According to r2SCAN+rVV10, GaN(10-10) whose top Ga and N atoms carry one NH2 and one H respectively, after Br has displaced 1.0 NH2 per nm² (0.99 nm² surface cell) (remark: from a provisional projection) has a mean Br-Ga ICOHP for added Br bonded to 1 Ga of -5.66 eV and a mean bromine–gallium bond order (ICOBI) for added bromine bound to 1 Ga of 0.78.